PbZrO3 (space group R3c) was studied in DFT (PBEsol), where its maximum longitudinal piezoelectric stress coefficient equals 6.29 C/m², its maximum longitudinal piezoelectric coefficient d_33 equals 62.1 pC/N, its maximum piezoelectric voltage constant g_33 equals 62.2 mV m/N, its maximum shear-mode piezoelectric charge coefficient equals 118.7 pC/N, its hydrostatic piezoelectric charge coefficient equals 32.1 pC/N and its maximum thickness-extensional electromechanical coupling k_t² equals 30.0 %.

ScCuSe2 (space group P3m1) was studied in DFT (PBEsol), where its maximum longitudinal piezoelectric stress coefficient equals 0.39 C/m², its maximum longitudinal piezoelectric coefficient d_33 equals 4.4 pC/N, its maximum piezoelectric voltage constant g_33 equals 20.9 mV m/N, its maximum shear-mode piezoelectric charge coefficient equals 8.1 pC/N, its hydrostatic piezoelectric charge coefficient equals 2.5 pC/N and its maximum thickness-extensional electromechanical coupling k_t² equals 0.6 %.

Within DFT (PBEsol), calcium metatantalate (space group Pmc2_1) is found to have a maximum longitudinal piezoelectric stress coefficient of 3.17 C/m², a maximum longitudinal piezoelectric coefficient d_33 of 14.1 pC/N, a maximum piezoelectric voltage constant g_33 of 29.2 mV m/N, a maximum shear-mode piezoelectric charge coefficient of 32.7 pC/N, a hydrostatic piezoelectric charge coefficient of 2.1 pC/N and a maximum thickness-extensional electromechanical coupling k_t² of 8.8 %.